{"formula": "delafossite PdCoO2", "case": "Na_Pd center, 1 in 7", "xc": "vdW-DF2", "ΔE_sub [eV]": -1.07}
{"formula": "AuHS", "sg": "Aem2", "case": "sheet, 2 layers", "xc": "HSE12", "computed smallest valence-to-conduction band gap at the same k-point [eV]": 3.272}
{"formula": "Pd2SbTe3", "sg": "P-3", "case": "neutral Pd-on-Sb antisite, 36-atom cell, from the pure elements", "xc": "DFT-HSE06", "remark": "doubtful: it includes the strain energy of another functional's geometry", "formation energy [eV]": 0.07}
{"formula": "La2YRhPd2Sn3", "case": "film with its surfaces parallel to the (010) planes, about 13 Å thick ({10-10} on the underlying hexagonal axes)", "xc": "SOGGA", "vacuum work function [eV]": 2.72}